r²SCAN predicts that an O atom (bonded to 1 In and 3 Zn; 3.02 Å from the defect) at an O vacancy (charge +2; the missing O was bonded to 3 In and 1 Zn; nearest metals Zn at 2.1 Å, In at 2.5 Å, In at 2.6 Å, In at 2.8 Å and Zn at 3.1 Å) in amorphous InGaZnO_x (In/Ga/Zn molar ratio 5/1/3) (remark: such values missed their lab check; a learned potential made the glass; includes a lasting rearrangement of the glass; the sign means little, as η is near 1) has a quadrupole coupling C_Q of ¹⁷O of 2.25 MHz and a field-gradient asymmetry η of 0.97.

r²SCAN gives an O atom (bonded to 2 Ga and 1 Zn at 1.83 to 1.94 Å) in a-Ga-Zn-O (cation ratio Ga:Zn = 2:1) (non-defective cell, melt-quench realization 6) (remark: such values missed their lab check; a learned potential made the glass) a quadrupole coupling C_Q of ¹⁷O of 5.64 MHz and a field-gradient asymmetry η of 0.15.

r²SCAN gives an O atom (bonded to 3 Ga at 1.81 to 1.94 Å) in amorphous In-Ga-Zn oxide (In:Ga:Zn = 1:4:1) (defect-free, quenched sample 4) (remark: such values missed their lab check; a learned potential made the glass) a quadrupole coupling C_Q of ¹⁷O of 6.60 MHz and a field-gradient asymmetry η of 0.20.

LAK on r2SCAN geometries gives an O atom (bonded to 2 In and 2 Ga; 3.85 Å from the defect) at interstitial H (charge -1; as H on metal; nearest metals Ga at 1.7 Å, In at 1.9 Å, Ga at 3.1 Å, Ga at 3.2 Å and In at 3.2 Å) in a-In-Ga-O (cation ratio In:Ga = 1:2) (remark: such values missed their lab check; a learned potential made the glass; usually not the lowest form at this charge; includes a lasting rearrangement of the glass) a quadrupole coupling C_Q of ¹⁷O of -1.06 MHz.